First-principles data

## Pd2 Y1 Zn4(100) surface (P42/mnm), 7.3 Å film
optB88-vdW results
electron work function: 4.34 eV

## Ag4 Se4 Si1(010) surface (Cm), 4.4 Å film
DFT-HSE06 results
remark: doubtful
electron work function: 5.73 eV